| Compound | Case | Theory | Remark | Result |
|---|---|---|---|---|
| (0001) face of alpha-quartz SiO2 bearing 9.7 fluorine atoms per square nanometer | etch step (*O)2SiF2 + H(g) → (*O)SiHF2 + *O• (H• breaking the Si-O back bond, from the Si side), in-plane cell area of 1.44 nm² | r2SCAN+rVV10 | charges from the smooth valence density | transition-state Bader charge q of the reacting oxygen atom -1.07 e; transition-state Bader charge q of the reacting silicon atom 3.15 e; transition-state Bader charge q of the reacting hydrogen atom -0.60 e |
| diamond(001) (2×1), H-covered apart from the site | reaction H2O(g) → OH* + H* (dissociative adsorption) at the two atoms of one dimer (bare C and bare C), surface supercell of 1.01 nm² | r2SCAN+rVV10 | - | transition-state Bader charge of the reacting O atom -1.07 e; transition-state Bader charge of the reacting H atom 0.55 e |